C7H10O5 (P1) by B3LYP → calculated direct gap E_g,dir 6.957 eV
AlBGa3Sb5 (R3m), +2% (0001) biaxial strain by DFT-LDA → density of states within about 0.2 eV of the Fermi energy 0.047 states/eV per atom
CuFeTa2 (P4/mmm) by AM05 → formation energy from the elements 0.0 eV/atom
stannite CZSiS by r²SCAN → m_e* 0.24 m_e
BeCdZnSe3 (Imm2), -2.4% uniaxial strain along [010] by GLLB-SC → calculated E_g 2.3 eV
Ba3HfZr2As6 (C2/m) by r²SCAN → formation energy from the elements -1.3 eV/atom
Xe (xenon) (Fm-3m), pressure: 4.5 GPa by optB86b-vdW → cell volume per atom 40 Å^3/atom
C3Si2Zr5 (R-3m) by GGA-PBEsol → bulk modulus B 172 GPa
Ti2FeF9 (P-3m1) by TM (remark: doubtful: it includes the strain energy of another functional's geometry) → formation energy from the elements -3.1 eV/atom
AuCrPPt4 (P4/mmm) by AM05 → calculated E_g 0.0 eV
AsCl2H5 (Imm2) by vdW-DF2 (remark: without LO-TO splitting) → highest optical phonon frequency at Γ 2120 1/cm
C10H6O2 (P-1), at 0.5 GPa by HSE12 → calculated direct gap E_g,dir 4.066 eV
Mn2CuPdNi2 (P4/mmm), at 4 GPa by GGA-PBEsol → net magnetic moment μ 1.4 μB per atom
Fe2Si2Zr (I4/mmm) by r²SCAN → density of states within about 0.2 eV of the Fermi energy 0.701 states/eV per atom
KLaO6Ti2 (Amm2), relaxed from the Cm phase by PBEsol+U → ΔE (vs. Amm2 phase) 0.00 meV per atom
AgCu2Al (Pm), +2.4% uniaxial strain along [010] by EAM (force field) → E_strained − E_unstrained 2.081 meV per atom, uniaxial stress σ (positive in tension) 1.781 GPa
I3InK (R3) by r2SCAN+D3(BJ) → m_e* 0.45 m_e
PuRu2 (P6_3/mmc) by r²SCAN (remark: doubtful) → bulk modulus B 169 GPa
CuS3TiTl (P2_1/m) by r²SCAN → cell volume per atom 21 Å^3/atom
Ga2NbV2 (P4/mbm) by r²SCAN → bulk modulus B 172 GPa
AgCsNpS3 (Cmcm) by HSE (remark: doubtful) → calculated E_g 1.9 eV
BiO3Ti (Pm-3m) by GGA-PBEsol → formation energy from the elements -2.1 eV/atom
V2Ni7 (C2/m) by SevenNet-l3i5 (machine-learned potential) → formation energy from the elements -0.1 eV/atom
PtS8Sn2V (P2/m) by OFR2 → density of states within about 0.4 eV of the Fermi energy 0.291 states/eV per atom, spin polarisation of the electronic states near the Fermi level 54.69 %, maximum spin magnetic moment on a single atom 1.199 μB